compound, space group, system, functional, result
HfMnAu₄, C2/m, applied [010]–[100] shear of +3%, PET-OMat-S (machine-learned potential), lowest optical phonon at the zone centre (negative if imaginary) 63.60 cm⁻¹
Mg₂PtGaO₆, R3, -, MACE-MPA-0 (machine-learned potential), shear modulus (Hill average) 59.62 GPa; Young's modulus (Hill average) 158.6 GPa; elastic constant C11 250.7 GPa; elastic constant C12 128.1 GPa; elastic constant C13 107.5 GPa; elastic constant C33 219.8 GPa
BaLaS₂, C2/m, -, r²SCAN+SOC, theoretical band gap 0.00 eV
Hf₄PdPt₃Ge₄, P4̄3m, -, AM05, energy of formation -0.92 eV/atom